Computed values

Li-doped tetragonal (P42/nmc) ZrO<sub>2</sub> with Li on 6.25% of cation sites and compensating vacancies on 4.69% of O sites, 0 GPa, Zr<sub>30</sub>Li<sub>2</sub>O<sub>61</sub> quasirandom supercell, single configuration; r2SCAN+rVV10; mean Bader charge of Li 0.91 e; mean Bader charge of Zr 2.69 e; mean Bader charge of O -1.35 e